DFT results

* rhombohedral PtPd$_2$Te$_3$Se$_3$ (space group R3): rVV10 cell volume per atom 23.6 Å³ per atom
* δ′-Ti2N (space group I41/amd), Al substituting for Ti, 1 in 20: r2SCAN substitution energy E$_{sub}$ 1.62 eV
* orthorhombic Co-Ni-Cu compound CoNi$_3$Cu$_4$ (space group Cmm2), neutral V$_{\mathrm{Co}}$ center, 32-atom host supercell, chemical potentials taken from the elemental phases: PET-OMat-S (machine-learned potential) defect formation enthalpy ΔH$_f$ 0.91 eV
* monoclinic Ni-Ag-Cu-Al compound Ni$_3$AgCu$_2$Al$_8$ (space group Pm): PBEsol DOS near E$_F$ (about ±0.4 eV) 0.394 states/eV per atom, energy of mixing ΔE$_{mix}$ (reference states: Ag$_2$CuAl$_4$ and Ni$_2$CuAl$_4$, both in space group R3m) 16.72 meV atom⁻¹